Calculated properties

| formula | case | theory | remark | result |
|---|---|---|---|---|
| thermal ALD of NiSi on Ni/Si-terminated NiSi(111) from Ni(dmap)2, then SiH4, then H2 | doses: 10 Pa for 2 s then 100 Pa for 10 s then 100 Pa for 10 s, with 5 s purges, dmap: 1-dimethylamino-2-propoxide | a mean-field microkinetic model on optB88-vdW//rev-vdW-DF2 (worse than guessing on published processes) | this model missed its lab check; the precursor already loosens a ligand as it lands; the model has no sink for the precursor's carbon, so any that stays limits growth; saturation is unsure, as dense layers rebuild the surface; self-limited growth, off the film's composition, with solid SiO2 favoured | net Ni gain per ALD cycle at a substrate temperature of 400 °C 2.1 atoms/nm²; net Si gain per ALD cycle at a substrate temperature of 400 °C 3.7 atoms/nm² |
| thermal-mode ALD Ni on Ni(111) (precursor: NiCl2, co-reactant: H2) | doses: 10 Pa for 2 s then 100 Pa for 10 s, with 5 s purges | a mean-field microkinetic model on rev-vdW-DF2 (worse than guessing on published processes) | this model missed its lab check; growth may be false or begin too cold, as the functionals may put it too far downhill; self-limited growth; growth may be false, as a reactant would probably just condense | net Ni gain per ALD cycle at a substrate temperature of 200 °C 1.4 atoms/nm² |